r2SCAN+rVV10 run on K2VMnH6 (space group Fm-3m) finished: volume = 11.9 Å³/atom